Simulation summary

formula & case & method & remark & result \\
\hline
unsupported (110) nanosheet comprising 8 cationic layers of m-Hf$_{0.5}$Zr$_{0.5}$O$_2$ (P21/c) & 38 Å² in-plane cell with alternate Hf and Zr layers, 1 O replaced by 1 × 2 F at each of the two surfaces & r²SCAN+rVV10 & not checked against measurements & γ$_{surf}$ (mean of both faces, relative to the crystal and free HF and H2O at 0 K) 0.58 J m⁻²; energy with respect to the bulk monoclinic (P21/c) phase and isolated HF and H$_2$O molecules at 0 K 174.3 meV per cation; energy of the parent bulk crystal relative to the bulk monoclinic (P21/c) phase 0.4 meV per cation; ΔE$_{rxn}$ per O exchanged for 2 F (clean-slab reference, HF consumed, H$_2$O formed, negative if favored) -2.910 eV; absolute electrostatic potential energy difference between the vacuum regions on either side of the slab 0.05 eV; Δ(E$_{vac}$ − E$_{VBM}$) relative to the bare film (bulk VBM, mean of the two faces) 2.26 eV \\
free-standing HfO$_2$ slab (parent phase: tetragonal P42/nmc, orientation: (110), cation layers: 6) & HF adsorbed on both surfaces at 2 per 26 Å² each, indexed to lattice parameters 3.6, 3.6 and 5.2 Å & PBEsol on r²SCAN+rVV10 geometries & not checked against measurements; it may have no barrier to the lower form; only metastable & γ$_{surf}$ (mean of both faces, relative to the crystal and free HF at 0 K) -1.00 J m⁻²; E$_{form}$ from bulk monoclinic P21/c and free molecular HF at 0 K -135.8 meV per cation \\
Pca2_1 ZrO$_2$ (010) slab in vacuum (6 cation layers) & c as the polar axis, uptake of 1 HF per surface in a 27 Å² cell & HSE06 on r²SCAN+rVV10 geometries & not checked against measurements & γ$_{surf}$ (mean of both faces, relative to the crystal and free HF at 0 K) 0.44 J m⁻²; E$_{form}$ from bulk monoclinic P21/c and free molecular HF at 0 K 186.6 meV per cation; energy of the parent bulk crystal relative to the bulk monoclinic (P21/c) phase 62.7 meV per cation; [E(slab + n HF) − E(bare slab) − n E(HF)]/n -2.177 eV \\